r2SCAN+U gives ZnMn$_{3}$O$_{7}$ (R$\bar{3}$, No. 148) (absolute temperature 300 K) a lattice thermal conductivity (a) of 34 W/(m K), a lattice thermal conductivity (b) of 34 W/(m K) and a lattice thermal conductivity (c) of 11 W/(m K).

r2SCAN+rVV10 gives Hg$_{2}$As$_{3}$Br (C2/c, No. 15) (absolute temperature 300 K) a lattice thermal conductivity (a) of 1.3 W/(m K), a lattice thermal conductivity (b) of 1.0 W/(m K) and a lattice thermal conductivity (c) of 0.91 W/(m K).

r2SCAN+rVV10 predicts that spinel Y2CdS4 (Fd-3m) (at 300 K) has a lattice thermal conductivity of 5.7 W/(m K), an isotopically pure lattice thermal conductivity of 5.7 W/(m K), a lattice thermal conductivity in 100 nm grains of 2.7 W/(m K), a lattice thermal diffusivity of 3.7 mm²/s, an isochoric heat capacity of 1.52 MJ/(m³ K) and a heat capacity weighted anharmonic linewidth percent of frequency of 1.5.

r2SCAN+rVV10 predicts that Bi$_{2}$Ge$_{2}$Te$_{5}$ (R3m, No. 160) (absolute temperature 300 K) has a lattice thermal conductivity of 1.4 W/(m K), an isotopically pure lattice thermal conductivity of 1.4 W/(m K), a lattice thermal conductivity in 100 nm grains of 1.1 W/(m K), a lattice thermal diffusivity of 1.1 mm²/s, an isochoric heat capacity of 1.28 MJ/(m³ K) and a heat capacity weighted anharmonic linewidth percent of frequency of 1.8.

r²SCAN gives Sr$_{2}$Cu$_{3}$O$_{4}$Br$_{2}$ (I4/mmm, No. 139) (absolute temperature 600 K) a lattice thermal conductivity of 1.9 W/(m K), an isotopically pure lattice thermal conductivity of 1.9 W/(m K), a lattice thermal conductivity in 100 nm grains of 1.7 W/(m K), a lattice thermal diffusivity of 0.85 mm²/s, an isochoric heat capacity of 2.17 MJ/(m³ K) and a heat capacity weighted anharmonic linewidth percent of frequency of 6.4.

r2SCAN+rVV10 predicts that RhGeTe$_{3}$ (R$\bar{3}$, No. 148) (absolute temperature 300 K) has a lattice thermal conductivity of 12 W/(m K), an isotopically pure lattice thermal conductivity of 12 W/(m K), a lattice thermal conductivity in 100 nm grains of 4.6 W/(m K), a lattice thermal diffusivity of 8.1 mm²/s, an isochoric heat capacity of 1.48 MJ/(m³ K) and a heat capacity weighted anharmonic linewidth percent of frequency of 0.79.

r2SCAN+rVV10 predicts that Cd$_{3}$Se$_{2}$S (Cc, No. 9) (absolute temperature 300 K) has a lattice thermal conductivity (a) of 5.4 W/(m K), a lattice thermal conductivity (b) of 4.8 W/(m K) and a lattice thermal conductivity (c) of 5.2 W/(m K).

r²SCAN predicts that Y(CN$_{2}$)F (P2$_{1}$/m, No. 11) (absolute temperature 600 K) has a lattice thermal conductivity of 3.2 W/(m K), an isotopically pure lattice thermal conductivity of 3.2 W/(m K), a lattice thermal conductivity in 100 nm grains of 2.8 W/(m K), a lattice thermal diffusivity of 1.1 mm²/s, an isochoric heat capacity of 2.92 MJ/(m³ K) and a heat capacity weighted anharmonic linewidth percent of frequency of 5.3.

r²SCAN gives Ca$_{2}$ZrSnO$_{6}$ (R3, No. 146) (absolute temperature 600 K) a lattice thermal conductivity of 4.0 W/(m K), an isotopically pure lattice thermal conductivity of 4.0 W/(m K), a lattice thermal conductivity in 100 nm grains of 3.1 W/(m K), a lattice thermal diffusivity of 1.3 mm²/s, an isochoric heat capacity of 3.00 MJ/(m³ K) and a heat capacity weighted anharmonic linewidth percent of frequency of 4.8.

r²SCAN gives MgHgS2 (P3m1) (at 300 K) a lattice thermal conductivity of 3.5 W/(m K), an isotopically pure lattice thermal conductivity of 3.5 W/(m K), a lattice thermal conductivity in 100 nm grains of 2.6 W/(m K), a lattice thermal diffusivity of 2.2 mm²/s, an isochoric heat capacity of 1.55 MJ/(m³ K) and a heat capacity weighted anharmonic linewidth percent of frequency of 3.7.

r2SCAN+rVV10 gives Cs$_{5}$Nb$_{2}$S$_{4}$Br$_{9}$ (Immm, No. 71) (absolute temperature 300 K) a lattice thermal conductivity of 0.50 W/(m K), an isotopically pure lattice thermal conductivity of 0.50 W/(m K), a lattice thermal conductivity in 100 nm grains of 0.44 W/(m K), a lattice thermal diffusivity of 0.43 mm²/s, an isochoric heat capacity of 1.17 MJ/(m³ K) and a heat capacity weighted anharmonic linewidth percent of frequency of 4.0.

r2SCAN+U gives trirutile CoSb$_{2}$O$_{6}$ (absolute temperature 300 K) a lattice thermal conductivity (a) of 26 W/(m K), a lattice thermal conductivity (b) of 26 W/(m K) and a lattice thermal conductivity (c) of 31 W/(m K).

r2SCAN+rVV10 predicts that Cs$_{2}$IrBr$_{4}$Cl$_{2}$ (I4/mmm, No. 139) (absolute temperature 300 K) has a lattice thermal conductivity (a) of 0.59 W/(m K), a lattice thermal conductivity (b) of 0.59 W/(m K) and a lattice thermal conductivity (c) of 0.61 W/(m K).

r²SCAN gives D1a WNi$_{4}$ (absolute temperature 600 K) (remark: metallic, and in good metals electrons carry most of the heat; by r2SCAN, their part is 28 W/(m K) at 300 K; the lattice part leaves out scattering by electrons, so may be too high) a lattice thermal conductivity of 5.3 W/(m K), an isotopically pure lattice thermal conductivity of 5.5 W/(m K), a lattice thermal conductivity in 100 nm grains of 4.5 W/(m K), a lattice thermal diffusivity of 1.5 mm²/s, an isochoric heat capacity of 3.57 MJ/(m³ K) and a heat capacity weighted anharmonic linewidth percent of frequency of 1.5.

r²SCAN gives Ag3SnP7 (P21/m) (at 600 K) a lattice thermal conductivity of 1.4 W/(m K), an isotopically pure lattice thermal conductivity of 1.4 W/(m K), a lattice thermal conductivity in 100 nm grains of 0.99 W/(m K), a lattice thermal diffusivity of 0.70 mm²/s, an isochoric heat capacity of 1.99 MJ/(m³ K) and a heat capacity weighted anharmonic linewidth percent of frequency of 4.0.

r²SCAN predicts that TiPd4Al5 (P4/mmm) (at 300 K) (remark: metallic, and in good metals electrons carry most of the heat; the lattice part leaves out scattering by electrons, so may be too high) has a lattice thermal conductivity of 3.9 W/(m K), an isotopically pure lattice thermal conductivity of 4.0 W/(m K), a lattice thermal conductivity in 100 nm grains of 3.1 W/(m K), a lattice thermal diffusivity of 1.5 mm²/s, an isochoric heat capacity of 2.60 MJ/(m³ K) and a heat capacity weighted anharmonic linewidth percent of frequency of 1.5.

r²SCAN gives Ba$_{3}$MgSb$_{2}$O$_{9}$ (P$\bar{3}$m1, No. 164) (absolute temperature 300 K) a lattice thermal conductivity of 5.6 W/(m K), an isotopically pure lattice thermal conductivity of 5.6 W/(m K), a lattice thermal conductivity in 100 nm grains of 3.7 W/(m K), a lattice thermal diffusivity of 2.3 mm²/s, an isochoric heat capacity of 2.47 MJ/(m³ K) and a heat capacity weighted anharmonic linewidth percent of frequency of 2.0.

r²SCAN gives Li3CuO3 (P42/mnm) (at 300 K) a lattice thermal conductivity (a) of 6.4 W/(m K), a lattice thermal conductivity (b) of 6.4 W/(m K) and a lattice thermal conductivity (c) of 5.2 W/(m K).

r2SCAN+rVV10 predicts that In$_{4}$GeSb$_{2}$Te (I$\bar{4}$2m, No. 121) (absolute temperature 300 K) has a lattice thermal conductivity of 6.1 W/(m K), an isotopically pure lattice thermal conductivity of 6.1 W/(m K), a lattice thermal conductivity in 100 nm grains of 2.9 W/(m K), a lattice thermal diffusivity of 5.1 mm²/s, an isochoric heat capacity of 1.20 MJ/(m³ K) and a heat capacity weighted anharmonic linewidth percent of frequency of 1.5.

r²SCAN gives HoOCl (P4/nmm) (at 300 K) a lattice thermal conductivity of 5.2 W/(m K), an isotopically pure lattice thermal conductivity of 5.2 W/(m K), a lattice thermal conductivity in 100 nm grains of 4.3 W/(m K), a lattice thermal diffusivity of 2.4 mm²/s, an isochoric heat capacity of 2.15 MJ/(m³ K) and a heat capacity weighted anharmonic linewidth percent of frequency of 2.4.

r²SCAN predicts that MgTa$_{2}$O$_{6}$ (Pmn2$_{1}$, No. 31) (absolute temperature 300 K) has a lattice thermal conductivity (a) of 6.7 W/(m K), a lattice thermal conductivity (b) of 4.6 W/(m K) and a lattice thermal conductivity (c) of 4.5 W/(m K).

r²SCAN predicts that hexagonal Mn$_{5}$Si$_{3}$ (absolute temperature 300 K) (remark: metallic, and in good metals electrons carry most of the heat; the lattice part leaves out scattering by electrons, so may be too high) has a lattice thermal conductivity of 8.5 W/(m K), an isotopically pure lattice thermal conductivity of 8.6 W/(m K), a lattice thermal conductivity in 100 nm grains of 6.1 W/(m K), a lattice thermal diffusivity of 3.0 mm²/s, an isochoric heat capacity of 2.87 MJ/(m³ K) and a heat capacity weighted anharmonic linewidth percent of frequency of 1.0. Experiment gives it a thermal conductivity of 6.699 W/(m K) (293 K).

r2SCAN+U predicts that NiSeO$_{4}$ (Cmcm, No. 63) (absolute temperature 600 K) has a lattice thermal conductivity of 5.2 W/(m K), an isotopically pure lattice thermal conductivity of 5.3 W/(m K), a lattice thermal conductivity in 100 nm grains of 4.1 W/(m K), a lattice thermal diffusivity of 1.6 mm²/s, an isochoric heat capacity of 3.20 MJ/(m³ K) and a heat capacity weighted anharmonic linewidth percent of frequency of 3.6.

r²SCAN gives Cu$_{3}$NbSe$_{2}$S$_{2}$ (Cmm2, No. 35) (absolute temperature 300 K) a lattice thermal conductivity of 5.2 W/(m K), an isotopically pure lattice thermal conductivity of 5.3 W/(m K), a lattice thermal conductivity in 100 nm grains of 2.9 W/(m K), a lattice thermal diffusivity of 2.9 mm²/s, an isochoric heat capacity of 1.77 MJ/(m³ K) and a heat capacity weighted anharmonic linewidth percent of frequency of 2.0.